Compound  Space group  System  Functional  Remark  Result
gallium nitride (GaN)  -  Cr substitutional on Ga, spin state with total moment 3 μB for defect charge 0 and 4 μB for defect charge -1  r²SCAN  one charge would lose its carrier to a band  mass-weighted atomic displacement between the relaxed 0 and -1 charge states 1.22 amu^½ Å; largest atom displacement on changing charge state, 0/-1 0.14 Å
ZnO(10-10) (wurtzite, clean surface)  -  C atom (in C6H18HfN3; bonded to 3 H and N; one of 6 alike) of the adsorbed product of the step Hf(NMe2)4 → Hf(NMe2)3* + NMe2*, adsorbate coverage of 0.75 per nm²  r2SCAN ΔSCF on r2SCAN+rVV10 geometries  not checked against measurements; the product may have lower forms  C 1s CLS vs. the C site with one N and 3 H as bonded neighbours in gas-phase TDMAHf -0.18 eV; initial-state contribution to the C 1s core-level shift relative to C bonded to 3 H and N in gas-phase Hf(NMe2)4 0.87 eV; screening contribution ΔE_scr to the C 1s XPS shift from C with 3 H and one N as nearest neighbours in Hf(NMe2)4 vapour -1.05 eV
MoF6 on an initially clean (100) surface of Si0.5Ge0.5 with tilted (buckled) dimers in a p(2×2) arrangement  -  intact molecule, surface coverage 0.82 nm^-2  r2SCAN+rVV10  partly dissociated, with a bond stretched by over 18%; the gap nearly closes, so it's sensitive to the cell and method; one random arrangement of the alloy  adsorption-induced deformation energy of the surface 0.72 eV; E_def(adsorbate) 3.27 eV; adsorbate-surface interaction energy E_int at the adsorbed geometry -6.56 eV; nonlocal correlation contribution to the adsorption energy (dispersion) -0.27 eV
unsupported 6-cation-layer HfO2 (101) slab cleaved from the tetragonal P42/nmc phase  -  indices referred to a 3.6 × 3.6 × 5.2 Å cell, clean surfaces, 2 In substituting for Hf and 1 O vacancy per 45 Å² surface cell, dopants in the top cation layer  LDA on r2SCAN+rVV10 geometries  the same calculation in r2SCAN+rVV10 missed its lab check; includes the doped film's leaving its phase; the doped film is only metastable with the dopants in the middle  segregation energy from the film's middle (negative if favorable) -1.305 eV per In
niobium (Nb)  Im-3m, cubic  isolated 3.05 nm thick (110) slab, 13 monolayers, 300 K, transport along [1-1-1]  PBEsol on rescaled r2SCAN geometries  not checked against measurements  ballistic-limit G/W (chemical potential shift Δμ = -0.2 eV) 64.1 G₀/nm; ballistic-limit G/W (chemical potential shift Δμ = -0.1 eV) 63.6 G₀/nm; ballistic-limit G/W (chemical potential shift Δμ = +0.1 eV) 55.6 G₀/nm; ballistic-limit G/W (chemical potential shift Δμ = +0.2 eV) 52.1 G₀/nm
gaseous SiMe3(NHtBu)  -  name: (tert-butylamino)trimethylsilane  ωB97M-V without VV10//ωB97X-D3(BJ)  not checked against measurements  isotropic static electronic polarizability 18.1 Å³
BaIrIn4  Pmma  r2SCAN structure, axes b < c < a  r²SCAN  -  specific Sharvin conductance, (111) plane 0.295 ×10¹⁵ S/m²
gaseous WCl3(NH2)  -  name: amidotrichlorotungsten  B2GP-PLYP-D3(BJ)//ωB97X-D3(BJ)  not checked against measurements  vertical ionisation energy (VIE) 7.56 eV; IP_ad 7.22 eV; VEA 1.01 eV; adiabatic EA 1.85 eV; vertical detachment energy of the anion 2.65 eV